Calculated properties

formula	symmetry	method	remark	formation energy per atom [eV per atom]
Mg7HgS6Se2	P3m1	SevenNet-l3i5 (machine-learned potential)	-	-1.20
CuCo6	C2/m	PBEsol	-	0.06
Sn5Pd4Co	P4/mmm	HSE06	doubtful: it includes the strain energy of another functional's geometry	-0.29
PbTiP2O8	C2/m	PBEsol	-	-2.42
InAlSe3	R3m	r2SCAN+D3(BJ)	-	-0.79
CaSbS3	R-3	r2SCAN+D3(BJ)	-	-1.02
PbRbP	P63mc	PET-MAD-S 1.6+D3(BJ) (machine-learned potential)	-	-0.41
TiCrN2	Cm	PBEsol	-	-1.20
Cu3BaO4	Pm-3n	BEEF-vdW	doubtful: it includes the strain energy of another functional's geometry	-0.97
MgNaSbI6	P312	SevenNet-l3i5+D3(BJ) (machine-learned potential)	-	-1.05
CdLi2SiS2Se2	Pm	BEEF-vdW	-	-0.95
PtTi3Si4	Pm	PBEsol	-	-0.66
ZrRb2Br5Cl	I4mm	PBEsol	-	-1.83
PbZnS2	I-42d	HSE06	-	-0.59
InTlBr6	R-3	HSE06	doubtful: it includes the strain energy of another functional's geometry	-0.71
B2Sb4N3P3	P3m1	HSE06	doubtful: it includes the strain energy of another functional's geometry	0.67
PtMn5	P-62m	PBEsol	-	-0.10
Ag4Pd4La3	Immm	SevenNet-0 (machine-learned potential)	-	-0.54
Na2CuBr4	Cmmm	HSE06	doubtful: it includes the strain energy of another functional's geometry	-1.17
KIF6 (potassium hexafluoroiodate)	R-3m	PBEsol	-	-1.98
Zr4HfSe5Te5	P3m1	PET-OMAD-S (machine-learned potential)	doubtful: it includes the strain energy of another functional's geometry	-1.09
AlCuAgHf	F-43m	HSE06	-	-0.18
In5NAs4	I4/mmm	PET-OMat-S (machine-learned potential)	-	0.14
V3CoP4	Pm	r2SCAN	-	-0.74